Compound & System & Functional & Remark & ⁷¹Ga NMR quadrupolar coupling parameter C_Q [MHz] & EFG asymmetry parameter η \\
\hline
amorphous Ga$_2$O$_3$ (a-Ga$_2$O$_3$) & Ga atom (bonded to 5 O; 3.09 Å from the defect) at interstitial H (charge -1; as a hydroxyl; nearest metals Ga at 2.5 Å, Ga at 2.5 Å, Ga at 2.8 Å, Ga at 2.9 Å and Ga at 3.1 Å) & r²SCAN & such values missed their lab check; a learned potential made the glass; metals trap two of the electrons & 4.2 & 0.66 \\